Calculated properties

crystal, space group, functional, result
WB2P4, P63mc, r²SCAN, density 5.73 g/cm³; energy above competing phases 28 meV/atom; cohesive energy 5.26 eV/atom
NdMg3, Fm-3m, r²SCAN, density 3.55 g/cm³; energy above competing phases -36 meV/atom; states at Fermi level 0.45 per eV per atom
LaMgSi, P4/nmm, r²SCAN, density 4.35 g/cm³; energy above competing phases 22 meV/atom; cohesive energy 4.02 eV/atom; states at Fermi level 0.29 per eV per atom
La3Ta2N6, C2/m, r²SCAN, density 8.49 g/cm³; energy above competing phases 439 meV/atom; cohesive energy 6.33 eV/atom; states at Fermi level 0.18 per eV per atom
Na2Mg2Hf6Tc5, I4/mmm, r²SCAN+rVV10, density 9.01 g/cm³; cohesive energy 5.59 eV/atom; states at Fermi level 0.707 per eV per atom
Cs3MgH5, I4/mcm, r²SCAN, density 3.21 g/cm³; energy above competing phases -4 meV/atom; cohesive energy 2.03 eV/atom
Tl2Si4O9, P-3, r²SCAN, density 4.39 g/cm³; cohesive energy 5.78 eV/atom
GdGaAl, P-6m2, r²SCAN, density 6.45 g/cm³; energy above competing phases 28 meV/atom; cohesive energy 4.11 eV/atom; states at Fermi level 0.41 per eV per atom